Calculated properties

formula & case & functional & remark & 0/-1 trap level above the Si0.5Ge0.5 valence band edge [eV] & -1/-2 trap level above the Si0.5Ge0.5 valence band edge [eV] \\
\hline
a Ge vacancy near the interface of SiO2 on Si0.5Ge0.5(001) strained to Si & 6.4 Å into the Si0.5Ge0.5 from interface 1, at a site bonded to 2 Ge + 2 Si & HISS & one site in one model; a nearby site is lower; a lower state of another sort isn't counted; the same calculation in HSE06 missed its lab check & 0.40 & 0.79 \\